DFT results

formula & symmetry & system & theory & remark & result \\
\hline
amorphous HfO2 with 6.7 OH per nm² & - & HfCl4 adsorbed on a full inhibitor layer of trimethoxy(propyl)silane (bound by Si(nPr)(OMe)3 + H* → SiC5H13O2* + CH4O; 2.5 per nm²), less one molecule per cell,, 1.19 nm² cell & r2SCAN+rVV10 & one patch of a glass that a learned potential made & shortest distance from the molecule's Cl to the surface's Hf 2.80 Å; shortest distance from the molecule's Hf to the surface's O 2.01 Å; precursor Hf height above the top non-hydrogen atom of the undisturbed layer -1.9 Å; net charge of the adsorbed molecule by Bader charge analysis -0.13 e \\
a-InGaZnO (In:Ga:Zn = 1:3:2) & - & O atom (of a hydroxyl; neighbours Zn at 1.94 Å (which has 4 O), Zn at 1.98 Å (4 O), Zn at 2.16 Å (4 O); H at 0.998 Å; 1.0 Å from the defect) at interstitial H (charge +1; as a hydroxyl; nearest metals Zn at 2.2 Å, Zn at 2.4 Å, Ga at 2.4 Å, Zn at 2.5 Å and Zn at 2.5 Å), 1 eV broadening, energy scale calibrated to ZnO's measured peak & r2SCAN with half a core hole & such values missed their lab check; a learned potential made the glass & oxygen K-edge photoabsorption onset (defined by σ reaching 0.25 Mb) 534.09 eV; center of mass of the O K-edge XAS spectrum between 528 and 548 eV 540.62 eV; energy position of peak 1 of 2 in the O K-edge X-ray absorption near-edge structure 536.7 eV; position of the 2nd of 2 oxygen K-edge absorption peaks 542.2 eV \\
gas-phase dissociation Si(SiMe3)F2 → Si(SiMe3)F + F & - & - & B2GP-PLYP-D3(BJ)//ωB97X-D3(BJ) & not checked against measurements & energy required to break the bond at T = 0 K 5.61 eV \\
surface reaction Mo(C2H5)F2_ads → Mo(C2H5)F_ads + F_ads on single-crystal Mo(110) & - & - & rev-vdW-DF2 & this method puts whole depositions too far uphill & reaction energy for separately adsorbed reactants and products -0.41 eV \\
low-density a-InGaZnO4 (ρ = 5.24 g/cm³) & - & Zn atom (bonded to 3 O and 1 H; to 5 O without the defect; 1.63 Å from the defect) at an O vacancy holding one H (charge -1; as H on metal; the missing O was bonded to 1 In, 1 Ga and 1 Zn; nearest metals Zn at 1.6 Å, Ga at 2.1 Å, In at 2.7 Å, In at 3.6 Å and In at 3.7 Å) & r2SCAN meta-GGA & not checked against measurements; a learned potential made the glass; metals trap two of the electrons, and in HSE06 such forms are almost never as stable as charge +1; includes a lasting rearrangement of the glass; without the cell's charged background, about 0.2 eV higher per unit of positive charge; with the core hole its sign may differ & ΔEB(Zn 1s, initial state) with respect to the pristine-film Zn average 1.21 eV; change in the atom's initial-state Zn 1s binding energy on introducing the defect 0.95 eV \\
H/Si(100)-(2×1) with H-Si-Si-H dimers & - & etch step (*Si)2(*SiH)SiF + HF(g) → (*Si)2SiF2 + *SiH2 (HF breaking the Si-Si dimer bond; doped with P; P in place of a subsurface Si, two bonds from the site), 1.18 nm² cell & RPBE//r2SCAN+rVV10 & r2SCAN+rVV10 missed its lab check on barriers; a state is metallic, and so sensitive to the k-mesh; for very heavy doping, and the dopant's effect is uncertain by about 0.1 eV & intrinsic activation barrier (referenced to the adsorbed reactants) 1.50 eV; energy of the transition state with respect to the infinitely separated reactants 1.44 eV; reverse barrier height 2.25 eV \\
reaction Ru(C2H5)Cp(CO)2* + H* → RuCp(CO)2* + C2H6* on Ru(0001) & - & - & optB88-vdW//rev-vdW-DF2 & this method puts whole depositions too far uphill & reaction energy for separately adsorbed reactants and products -0.89 eV \\
a shorted capacitor of wurtzite AlN (0001) between V-ended VN(111) electrodes & - & 8 cation planes thick, rock-salt VN strained to fit the film, abrupt single-domain model & r2SCAN+rVV10 & this method missed its lab check; the electrode is strained by up to 5.6%; an electrode reconstructed; includes any change in the interface's bonding & change in electron barrier height on polarisation reversal (pointing away from the electrode minus towards it) -1.37 eV; thick-film-scaled ΔΦB for electrons (P away from electrode − P toward electrode) -1.30 eV; effective charge-screening length l_eff -0.043 Å \\
dissociative ionization of gas-phase SiH2FBr by electron impact to give SiH2F⁺ + Br + 2e⁻ & - & - & ωB97M-V//ωB97X-D3(BJ) & not checked against measurements & thermochemical onset at 0 K 12.07 eV \\
bulk solid WSF4 & - & chain structure, space group Pca21, 8 formula units per primitive cell & PBE0-D4//rev-vdW-DF2 & the same calculation in rev-vdW-DF2 missed its lab check on differences between like compounds; melting and decomposition are ignored & log₁₀[p_vap(-50 °C)/Pa] -2.8; log₁₀[p_vap(0 °C)/Pa] 0.3; log₁₀[p_vap(25 °C)/Pa] 1.5; log₁₀[p_vap(50 °C)/Pa] 2.4; T_sub(P_vap = 1 Torr) 315 K \\
β-Si3N4 & - & B atom occupying a Si lattice site paired with O at an interstitial site, charge -1 & r2SCAN meta-GGA & such values missed their lab check & N 1s XPS binding energy shift from the pristine host (initial-state approximation, one atom 0.9 Å away from the defect center) 1.61 eV; N 1s XPS binding energy shift from the pristine host (initial-state approximation, one atom 1.8 Å away from the defect center) -0.82 eV; Si 2p XPS binding energy shift from the pristine host (initial-state approximation, one atom 2.2 Å away from the defect center) -0.18 eV; N 1s XPS binding energy shift from the pristine host (initial-state approximation, one atom 2.2 Å away from the defect center) -0.81 eV; Si 2p XPS binding energy shift from the pristine host (initial-state approximation, one atom 2.4 Å away from the defect center) -0.26 eV; Si 2p XPS binding energy shift from the pristine host (initial-state approximation, one atom 2.6 Å away from the defect center) -0.51 eV \\
TiN(111) capped by 1 ML O in the next-layer N positions, with one in three O bearing H & - & tetrakis(dimethylamido)hafnium adsorbed on a full inhibitor layer of trimethoxy(propyl)silane (bound by Si(nPr)(OMe)3 + H* → SiC5H13O2* + CH4O; 1.8 per nm²), 1.62 nm² cell, gas at 10 Pa & transition-state theory on r2SCAN+rVV10 & not checked against measurements; with estimated vibrations & log10 of the fractional coverage of physisorbed or chemisorbed intact molecules in equilibrium with the gas at 250 °C, not counting reactions -6.6 \\
combined attack of H3PO4 and H3O⁺ on Si(OH)3-OH with Si–O bond breaking in aqueous medium & - & 3 further explicit waters, etchant at 1 mol/L, its parts already together, associative path & ωB97M-V/C-PCM//B3LYP-D4 & this method missed its lab check; the change with temperature is unreliable & log10 of the reaction rate per bond in 1/s from the Eyring equation at 80 °C with the preassociated etchant complex at 1 M 4.1; log10 of the reaction rate per bond in 1/s from the Eyring equation at 160 °C with the preassociated etchant complex at 1 M 3.9 \\
aqueous [Zr(C3H2O4)(OH)2(H2O)3] & - & distorted pentagonal bipyramidal, singlet, ligand bound by 2 carboxyl O; ligand, in any protonation state: malonate & B3LYP-D4/C-PCM with no outer waters & - & max. harmonic vib. freq. 3830 cm-1 \\
dissociation of adsorbed BH2OC(CH3)(CHC(CH3)(O)) into acac* and BH2* on Rh(211) & - & acac: acetylacetonate & harmonic transition-state theory on RPBE//rev-vdW-DF2 & - & 200 °C forward rate constant, log10(k/s⁻¹) 6.4; 300 °C forward rate constant, log10(k/s⁻¹) 7.6; 400 °C forward rate constant, log10(k/s⁻¹) 8.5; log10(k_rev/s⁻¹) at 300 °C, per site at unit coverages 2.5; reactive sticking coefficient at 300 °C (log10) -6.2 \\
corundum (Al2O3) & - & Cu at an interstitial site, charge +2, spin 1/2, about Ci symmetry, nucleus: O with 4 Al at 1.91 to 2.07 Å and 1 Cu at 1.93 Å, 1.93 Å from the atom with the most spin, mean of 4 alike & HSE06 hybrid DFT & - & p contribution to the site's PAW-sphere spin magnetisation 0.064 electrons \\
the first transition state in the aqueous cleavage of the Si-O bond of SiH2(OH)-OSiH3 (a cluster model of hydrogen silsesquioxane) by F⁻ & - & 3 further explicit waters, etchant at 1 mol/L, associative path; at this point: Si-F forms & B3LYP-D4/C-PCM & - & internuclear distance of the scissile Si–O bond to the leaving group 1.679 Å; unsigned wavenumber of the imaginary mode 73 cm-1; Si-F distance (forming bond) 2.436 Å; ∠(incoming group···central atom–leaving group) 175 ° \\
silyl-transfer reaction SiCl4 + SiHCl3 → Si2Cl6 + HCl in the gas phase & - & - & ωB97X-D3(BJ) & - & length of the reacting Si–Cl bond in the first reactant 2.02 Å; Mayer bond order in reactant 1 of the Si–Cl bond involved in the reaction 1.25; first reactant's Hirshfeld charge on silicon 0.34 e; length of the reacting H–Si bond in the second reactant 1.47 Å; Mayer bond order of the reacting H-Si bond in the second reactant 0.94 \\
Mg3Ir & P63cm & - & r2SCAN meta-GGA & - & lattice parameter a 7.859 Å; c-axis length 8.194 Å \\
ordered Ga0.125Al0.875N & Cm & Hf atom occupying an Al lattice site, an ordered alloy, on the 4b site with 4 N neighbours at a mean 1.89 Å & DD-RSH-CAM & a lower state may be missing; this method missed its lab check on levels & ZPL (h⁺ capture at q = 0) 5.34 eV; reorganisation energy λ for hole capture by a centre of charge 0 1.10 eV; average phonon energy ⟨ħω⟩ for hole trapping at a defect of charge 0 74 meV; lower bound on the electron–phonon coupling strength (Huang–Rhys S) for hole capture at defect charge 0 14.9; classical barrier ΔEb for non-radiative hole capture in the 0 charge state 4.08 eV; emission maximum assuming radiative hole capture by a center of charge 0 4.24 eV \\
neutral B atom interacting with a neutral Ba atom in vacuum & - & lowest electronic state found, the interaction energy over the bare nuclei's repulsion & scalar-relativistic r2SCAN & not checked against measurements & screening function at r = 1 Å 0.0155; screening function at r = 1.1 Å 0.0112; screening function at r = 1.2 Å 0.00790; screening function at r = 1.3 Å 0.00550; screening function at r = 1.4 Å 0.00378; screening function at r = 1.5 Å 0.00252 \\
α-cristobalite SiO2(101) with 4.9 single silanols per nm² & - & Hf atom (in C12H15HfS; bonded to 10 C and S, and to O of the surface) of the adsorbed product of the step O-Hf(MeCp)2(OMe)* + H2S → O-Hf(MeCp)2(SH)* + MeOH (earlier: Hf(MeCp)2Me(OMe) binds at O-H and loses Me as CH4), coverage 0.61 per nm² & r2SCAN+rVV10 & the product may have lower forms & Hf-C bond length (min) 2.46 Å; longest Hf–C bond length 2.61 Å; d(Hf–S) 2.52 Å; Hf–O(surf) bond length 1.99 Å; vertical distance above the highest heavy atom of the adsorbate-free surface 2.1 Å \\
clean (010) face of orthorhombic NiSi (Pnma, shortest axis b) & - & surface Si atom (bonded to H, 4 Ni and Si; 0.2 Å above the adsorbate-free surface's top heavy atom) beside reacted MeSH (split into CH3S (on Si) and H (on Si)), coverage 0.89 per nm² & r2SCAN ΔSCF on r2SCAN+rVV10 geometries & its lab check passed, but had no case like this; the thin slab distorts; the surface is metastable, as it has a lower form; other products may be lower & Si 2p3/2 binding energy (referenced to the Fermi level, calibrated to one measured line) 99.14 eV; binding energy offset of the silicon 2p3/2 photoemission peak from the substrate's own peak -0.43 eV; Si 2p3/2 CLS in the initial-state approximation, relative to the substrate peak -0.53 eV; final-state term of ΔEB(Si 2p3/2) relative to the substrate peak 0.10 eV \\
neutral P atom interacting with a neutral Fe atom in vacuum & - & lowest electronic state found, spin-unrestricted & scalar-relativistic r2SCAN & - & 2M_S at R = 1.8 Å 5; 2M_S at R = 2 Å 5 \\